1. YSiGe (No. 191): PET-OMat-S (machine-learned potential) E$_{f}$ -0.50 eV per atom
2. Ta$_{3}$Hf$_{2}$As$_{4}$ (No. 8): PET-MAD-S 1.6 (machine-learned potential) E$_{f}$ -0.66 eV per atom
3. ZnPb$_{4}$Se$_{3}$Te$_{2}$ (No. 166): PET-OMat-S (machine-learned potential) E$_{f}$ -0.43 eV per atom
4. Zr$_{2}$HfS$_{5}$Te (No. 1), P1 atomic arrangement with 44% mixed pairs: DFT (LDA) (remark: doubtful: it includes the strain energy of another functional's geometry) E$_{f}$ -1.68 eV per atom
5. Ru3Ir (Pmm2): LAK (remark: doubtful: it includes the strain energy of another functional's geometry) E$_{f}$ -0.05 eV per atom
6. Co$_{2}$Mn$_{2}$Hf$_{3}$ (No. 12): BEEF-vdW (remark: doubtful: it includes the strain energy of another functional's geometry) E$_{f}$ 0.04 eV per atom
7. In$_{2}$Se$_{3}$S$_{2}$ (No. 8): r²SCAN+D3(BJ) E$_{f}$ -0.48 eV per atom
8. SnPt$_{6}$Nb (No. 123): AM05 (remark: doubtful: it includes the strain energy of another functional's geometry) E$_{f}$ -0.50 eV per atom